{"compound": "Y₇Au₂Te₂(010) surface", "space_group": "Imm2, orthorhombic", "system": "terminated by half a plane of YTe₂ over Y", "method": "r2SCAN", "surface energy [J/m²]": 0.81}
{"compound": "Ba₂Pd₂Ga₃(20-1) surface", "space_group": "C2/m, monoclinic", "system": "terminated by Ba over Ga", "method": "r2SCAN", "surface energy [J/m²]": 0.68}
{"compound": "NaLa₂OsO₆(001) surface", "space_group": "P2₁/c, monoclinic", "system": "terminated by half a plane of La over O", "method": "r2SCAN", "surface energy [J/m²]": 1.52}
{"compound": "Sr₂YSbO₆(10-1) surface", "space_group": "P2₁/c, monoclinic", "system": "terminated by O over O and O", "method": "r2SCAN", "surface energy [J/m²]": 1.37}
{"compound": "cubic iron(II,III) oxide(100) surface", "system": "terminated by half a plane of Fe over Fe₂O₄", "method": "r2SCAN", "surface energy [J/m²]": 1.17}
{"compound": "Rb2AgVS4", "space_group": "Fddd", "system": "(010) surface, ending in 2 S over Rb2AgV", "method": "r2SCAN+rVV10", "surface energy [J/m²]": 0.36}
{"compound": "Ta5Ge3", "space_group": "I4/mcm", "system": "(100) surface, ending in Ta over Ge", "method": "r2SCAN", "surface energy [J/m²]": 2.42}
{"compound": "CuAlGeS₄(110) surface", "space_group": "I-4, tetragonal", "system": "terminated by half a plane of GeS₂ over CuAlS₂", "method": "r2SCAN", "surface energy [J/m²]": 0.66}
{"compound": "Hf2N2S", "space_group": "P-3m1", "system": "(01-11) surface, ending in N over Hf", "method": "r2SCAN", "surface energy [J/m²]": 1.15}
{"compound": "yttrium pentaphosphide(100) surface", "space_group": "P2₁/m, monoclinic", "system": "terminated by half a plane of Y over 3 P", "method": "r2SCAN", "surface energy [J/m²]": 0.73}
{"compound": "La₂CF₂(01-12) surface", "space_group": "P-3m1, trigonal", "system": "terminated by LaF over C", "method": "r2SCAN", "surface energy [J/m²]": 0.61}
{"compound": "ZrNF", "space_group": "P21/c", "system": "(100) surface, ending in F over Zr", "method": "r2SCAN", "surface energy [J/m²]": 1.02}
{"compound": "La₅Ir₂O₁₂(11-2) surface", "space_group": "C2/m, monoclinic", "system": "terminated by O over IrO₄", "method": "r2SCAN", "surface energy [J/m²]": 0.84}
{"compound": "CsBiGeS₄(100) surface", "space_group": "P2₁/c, monoclinic", "system": "terminated by BiS₂ over S", "method": "r2SCAN+rVV10", "surface energy [J/m²]": 0.26}
{"compound": "trigonal lithium hexafluorozirconate(10-11) surface", "system": "terminated by F over F", "method": "r2SCAN", "surface energy [J/m²]": 0.46}
{"compound": "Ge(TeO₃)₂(010) surface", "space_group": "P2₁/c, monoclinic", "system": "terminated by O over O, TeO and Ge", "method": "r2SCAN", "surface energy [J/m²]": 0.78}